First-principles data

We ran r2SCAN + defect scattering theory on an Al-on-Re antisite in tetragonal Re$_{2}$Al (space group #139) (remark: not checked against measurements) and found that its residual resistivity in the dilute limit (averaged over directions) is 35.2 μΩ cm per at.%, its residual resistivity in the dilute limit (along a) is 29.7 μΩ cm per at.% and its residual resistivity in the dilute limit (along c) is 46.3 μΩ cm per at.%.
When CH$_{3}$C(O)$_{2}$CHC(CH$_{2}$)O* → CH$_{3}$C(O)$_{2}$CHC(CH)O* + H* on Ru(10-11) is calculated with optB88-vdW//rev-vdW-DF2 (remark: the same calculation in rev-vdW-DF2 missed its lab check), the activation barrier from the adsorbed reactant is 0.99 eV.
When the reaction hexyne → C6H9* + H* (by C-H scission; hexyne = 3-hexyne) on W (110), bare (1.13 nm² cell) is calculated with optB88-vdW//r2SCAN+rVV10 (remark: r2SCAN+rVV10 missed its lab check on barriers), the activation barrier (from the adsorbed state) is 0.55 eV and the transition-state energy (relative to the separated reactants) is -3.75 eV.
We ran PBEsol (partly with r2SCAN force constants) + T-matrix and Boltzmann transport on Sb on the Zn site in rhombohedral ZnInGaO$_{4}$ (space group #160) (ordered model, charge +3, no free-carrier scattering, averaged over directions) (remark: the same calculation in r2SCAN missed its lab check on dopants that give free carriers; the defect's scattering is probably a little low; the real, disordered material conducts heat much less well) and found that its threshold defect concentration (lowering the lattice thermal conductivity at 300 K by 10%) is 2.6e+19 cm⁻³ and its threshold defect concentration (lowering the lattice thermal conductivity at 300 K by 50%) is 5e+20 cm⁻³.
We ran r2SCAN+rVV10 on RuCpEt(CO)2 adsorbed on Si(100)-(2×1), with one Cl on each dimer atom (coverage 0.85 per nm², intact) (remark: not checked against measurements) and found that its adsorption energy (negative if bound) is -0.50 eV.
When the reaction O-Sn(NMe2)3* + OH → O-Sn(NMe2)2(NMeCH2)* + H2O (hydrogen abstraction by a radical; following O-H* + Sn(NMe2)4 → O-Sn(NMe2)3* + HNMe2; the grafted Sn is bonded to one O of the surface) on α-cristobalite SiO$_{2}$(101) with 4.9 Q3 silanols (single Si-OH) per nm² (1.63 nm² cell) is calculated with rev-vdW-DF2//r2SCAN+rVV10 (remark: not checked against measurements), the reaction energy (from the separated reactants to the separated products) is -1.42 eV, the reaction energy (from the separated reactants to the separated products, at the best site found) is -1.93 eV, the reaction energy (from the separated reactants to the adsorbed products, before desorption) is -1.90 eV and the desorption energy of the gaseous product is 0.48 eV.
When an isolated Na⁰–P⁰ atom pair (lowest electronic state found) is calculated with scalar-relativistic r2SCAN, the energy of the next electron configuration found above the lowest (0.8 Å apart) is 0.63 eV, the energy of the next electron configuration found above the lowest (0.9 Å apart) is 0.68 eV, the energy of the next electron configuration found above the lowest (1 Å apart) is 0.81 eV, the energy of the next electron configuration found above the lowest (1.1 Å apart) is 0.93 eV, the energy of the next electron configuration found above the lowest (1.2 Å apart) is 0.96 eV and the energy of the next electron configuration found above the lowest (1.3 Å apart) is 0.86 eV.
We ran PBEsol on rescaled r2SCAN geometries on the Ti-S pair (Ti on Al's site and S off-centre on a vacant Al site) in cubic Al (space group #225) (108-site supercell) (remark: the same calculation in r2SCAN missed its lab check on indium's pairs in Cu and Ag; takes r2SCAN's k-mesh correction, which is too large for this functional; may include binding to the vacancy beside S; the interaction reaches far, so further shells and periodic images may matter) and found that its binding energy (of the most stable configuration found, positive if they attract) is 0.226 eV.
When an isolated I⁰–Os⁰ atom pair (lowest electronic state found, classical scattering by the repulsive part of the potential, by centre-of-mass energy) is calculated with scalar-relativistic MP2 (remark: not checked against measurements), the momentum-transfer cross section (at 100 eV) is 5.79 Å², the momentum-transfer cross section (at 300 eV) is 3.82 Å², the momentum-transfer cross section (at 1000 eV) is 2.20 Å² and the momentum-transfer cross section (at 3000 eV) is 1.23 Å².
We ran PBE0-D3(BJ)//ωB97X-D3(BJ) on gaseous MoCl(NH2)⁻ (sextet, anion of: amidochloromolybdenum) (remark: a ground state's spin is unsure) and found that its electronic energy of the quartet relative to the sextet is 0.42 eV.
When Ru$_{i}$ diffusion in zinc blende InP (space group #216) (path: the lowest for long-range travel, charge 0) is calculated with HSE06 hybrid DFT (remark: a rival form or path lies close; the same calculation in r2SCAN missed its lab check), the migration volume (positive if pressure raises the barrier) is 2.0 Å³, the slope of the migration barrier with tensile biaxial strain in the (001) plane (minimum over orientations) is -17 meV/%, the slope of the migration barrier with tensile biaxial strain in the (001) plane (maximum over orientations) is 10 meV/%, the slope of the migration barrier with tensile strain under uniaxial stress along [110] (minimum over orientations) is -31 meV/% and the slope of the migration barrier with tensile strain under uniaxial stress along [110] (maximum over orientations) is 14 meV/%.
We ran PBE0-D3(BJ) on the gas-phase reaction NbF3 → NbF2 + F (remark: not checked against measurements; a ground state's spin is unsure) and found that its reaction enthalpy at 298 K is 541.0 kJ/mol and its reaction entropy at 298 K and 1 bar is 119 J/(mol K).
We ran r2SCAN+rVV10 on Hf(OtBu)4 adsorbed on hydroxylated anatase TiO2(001), with 4.7 terminal OH per nm² (coverage 0.39 per nm², reacted: HfC16H37O4 (with H from the surface, on O)) (remark: not checked against measurements; the real surface's reconstruction is left out; other products may be lower) and found that its reactive adsorption energy from the gas (negative if exothermic) is -1.72 eV.
We ran rev-vdW-DF2 on the elementary step CHOH* + * → CH* + OH* on Ni(111) and found that its C-O distance in the transition state (breaking bond) is 1.91 Å, its magnitude of the transition state's imaginary frequency (rigid slab) is 427 cm-1, its net Bader charge on the adsorbate in the transition state is -0.57 e and its zero-point correction to the forward barrier is -0.04 eV.
We ran r2SCAN+rVV10 on an O atom (bonded to H and C) of intact adsorbed acetic acid on bare α-Al2O3(0001) (coverage 0.73 per nm²) (remark: at best metastable, as a reacted form is lower) and found that its bond length O-H is 0.97 Å, its bond length O-C is 1.32 Å and its height above the adsorbate-free surface's top heavy atom is 4.3 Å.
We ran HSE06 on r2SCAN geometries on a Ga atom (neighbours O at 1.87, 1.92 and 1.94 Å; nearest metal Ga at 2.88 Å; 1.91 Å from the defect) with the most spin in its sphere at an O vacancy (charge +1; the missing O was bonded to 2 Ga; nearest metals Ga at 1.7 Å, Ga at 1.9 Å, Ga at 3.0 Å, Ga at 3.5 Å and Ga at 3.6 Å) in a-Ga$_{2}$O$_{3}$ (remark: not checked against measurements; a learned potential made the glass; this method's Ga and In couplings were 30 to 70% too small in two measured radicals; the isotropic part lacks core polarization; this form is never the stable one in HSE06) and found that its isotropic ⁶⁹Ga hyperfine coupling is 2995 MHz, its principal ⁶⁹Ga hyperfine value (smallest in size) is 2919 MHz, its principal ⁶⁹Ga hyperfine value (middle in size) is 2920 MHz and its principal ⁶⁹Ga hyperfine value (largest in size) is 3146 MHz.
When *SiHF → *SiF + *H on CoSi$_{2}$(111) (Si-terminated) is calculated with RPBE//rev-vdW-DF2 (remark: not checked against measurements), the reaction energy (each species adsorbed separately) is -0.28 eV.
When amorphous Ni$_{55}$W$_{45}$ with one W atom replaced by Ru (mean over sites) is calculated with RPBE on r2SCAN geometries (remark: the same calculation in r2SCAN missed its lab check; a learned potential made the glass; only 1 site gave a value; sites were chosen for an easy hop of the host's atom), the activation energy of the vacancy hop relative to W's own (barrier difference less binding) is -0.20 eV.
When B on Si's site next to O on C's site in 4H-SiC (space group P63mc) (4H polytype, charge +1, on the Si site with 4 C at 1.88 to 1.89 Å and the C site with 4 Si at 1.88 to 1.90 Å, atom: O with 3 Si at 1.84 to 1.85 Å, part of the defect) is calculated with PBEsol ΔSCF on r2SCAN geometries (remark: such values missed their lab check), the core-level O 1s binding-energy shift (relative to O on C's site at charge +2) is -0.69 eV.
When a C atom (in C9H21HfO3; bonded to H, O and 2 C; one of 3 alike) of the adsorbed product of the step O-H* + Hf(OiPr)4 → O-Hf(OiPr)3* + iPrOH on surface-hydroxylated m-HfO$_{2}$(-111) (2.3 OH_t and 2.3 OH_br per nm²) (coverage 0.76 per nm²) is calculated with HSE06 ΔSCF on r2SCAN+rVV10 geometries (remark: not checked against measurements; the product may have lower forms), the core-level C 1s binding-energy shift (relative to C bonded to H, O and 2 C in gaseous Hf(OiPr)4) is 0.07 eV.
When O segregant at the Ti-terminated Rh(111)/TiN(111) coincidence interface (one solute atom per 1.00 nm², matched at 16:13 surface cells, rotated by 13.9°, TiN strained by -0.4% and -0.4%) is calculated with DFT (PBEsol) (remark: the same calculation in r2SCAN missed its lab check; an idealized interface, with no sites tried inside the TiN; the conductor would break within itself first), the Rice-Wang change in the work of separation per solute atom (negative if embrittling) (solute on the Rh fracture surface) is -0.65 eV.
We ran DD-r2SCAN on the H-In pair (H$_{i}$–In$_{Sn}$) in rutile SnO$_{2}$ (in its lowest form at each charge) (remark: not checked against measurements) and found that its relaxation volume (charge +1, Fermi level at the valence band top) is 7.1 Å³ and its relaxation volume (charge +1, Fermi level at the conduction band bottom) is 15.7 Å³.
When the reaction Y* + F* + Ga(NMe2)3(g) → Y(NMe2)* + GaF(NMe2)2(g) at a top Y atom (originally bonded to 8 F) on YF$_{3}$ surface with (010) orientation (1.66 nm² cell) is calculated with r2SCAN+rVV10 (remark: not checked against measurements), the reaction energy of the ligand's uptake is 0.70 eV.
When PCl$_{3}$ adsorbed at the bare (-111) face of monoclinic ZrO$_{2}$ (coverage 0.75 per nm², reacted: split into PCl2 (on O and Zr) and Cl (on Zr), 1 P-Cl bond opened) is calculated with HSE06-D3//r2SCAN+rVV10 (remark: not checked against measurements; other products may be lower), the reactive adsorption energy from the gas (negative if exothermic) is -3.23 eV.